DFT results

A (11$\bar{2}$0)-oriented surface of CoIr (P$\bar{6}$m2, #187) (6.6 Å slab) was studied in HSE06, where its net moment equals 1.4 μB per atom.

Ag substituting for Pb (AgPb) (7-fold site) in TiZr$_2$Pb$_3$O$_9$ (Cm, #8) (substituted fraction x = 1/9) was studied in r²SCAN, where its substitution energy equals 3.5 eV.